Calculated properties

formula  case  functional  remark  segregation energy from its most stable site in bulk Rh (negative if bound) (most stable site) [eV]
Mo at the Σ7 (321)[-111] symmetric tilt grain boundary in fcc Rh  1.23 solute atoms per nm²  r2SCAN meta-GGA  this method missed its lab check; the solute's site lies off the boundary plane  -0.02